DFT results

We ran rev-vdW-DF2 on the formation of cyclo[CCCHCHCH]* and CO* from cyclo[C(CO)CCHCHCH]* on the Pt(111) facet (remark: not checked against measurements) and found that its Δ_rE for separately adsorbed species is 0.05 eV.
When the reaction CHCHCCH* → C2H2* + CHC* on Hf/N-terminated HfN(100) is calculated with RPBE//rev-vdW-DF2 (remark: not checked against measurements), the Δ_rE for separately adsorbed species is 0.55 eV.
We ran optB88-vdW//rev-vdW-DF2 on the reaction Ni(Me-amd)* → Ni* + Me-amd* on Al-terminated NiAl(100) (Me-amd: N,N'-dimethylacetamidinate) (remark: this method puts whole depositions too far uphill) and found that its Δ_rE for separately adsorbed species is -0.31 eV.
We ran rev-vdW-DF2//r2SCAN+rVV10 on the reaction O-H* + (O)2Al(OiPr)* → (O)3Al* + iPrOH (later ligand exchange; following O-H* + AlMe2(OiPr) → O-AlMe(OiPr)* + CH4 and then O-H* + O-AlMe(OiPr)* → (O)2Al(OiPr)* + CH4; the grafted Al is bonded to two O and one OH of the surface) on α-Al2O3(0001), hydroxylated, 15.3 bridging OH groups/nm² (in-plane supercell area 1.37 nm²) (remark: not checked against measurements) and found that its energy of reaction to the separated products is 1.77 eV, its reaction energy with products still adsorbed is 0.40 eV and its product desorption energy is 1.37 eV.
When the reaction Hf-O + H2S → Hf-SH + H-O of one molecule with one Hf-O bond in amorphous-phase HfSiO4 (attack at Hf in 6-fold O coordination, leaving O attached to 1 Si and 1 Hf with a bond angle of 164°, at one 2 Å bond selected for a low-energy TS) is calculated with r2SCAN+rVV10 (remark: this method missed its lab check on reaction energies; a learned potential made the glass; other bonds change too; the search is unsure in glasses with a metal; the attacked bond doesn't fully break), the E(product) − E(empty glass) − E(free molecule) is -0.65 eV.
When the reaction Al(C2H5)2(acac)* → Al(C2H5)2* + acac* on Al/Cu-terminated η2-CuAl(001) (axes b < c < a) (acac: acetylacetonate) is calculated with r2SCAN+rVV10//rev-vdW-DF2 (remark: this method puts whole depositions too far uphill), the Δ_rE for separately adsorbed species is 0.85 eV.
When the reaction SiH3Cl* → SiH2Cl* + H* on Si-terminated NbSi2(10-12) precovered with 7.8 CH3 per nm² (1.53 nm² cell) is calculated with optB88-vdW//rev-vdW-DF2 (remark: not checked against measurements; the surface itself rearranges; the layer rearranges into a higher form than its reference, and a lower one may exist; may include a further rebuilding of the surface), the Δ_rE for separately adsorbed species is -0.49 eV.
When the reaction SiHI2* → SiHI* + I* on Si/Ti-terminated C54-TiSi2(131) (axes a < b < c) is calculated with r2SCAN+rVV10//rev-vdW-DF2 (remark: not checked against measurements), the Δ_rE for separately adsorbed species is -0.98 eV.